First-principles data

VCu2AgSe4 (space group P-42m) by DFT-r2SCAN => high-frequency dielectric constant ε∞ 7.12, ionic contribution to the dielectric constant 0.50, real part of the refractive index 2.67, optical anisotropy Δn 0.142, optical reflectivity at photon energies below Eg 0.207, clamped-ion polarisability 30.7 Å³ per formula unit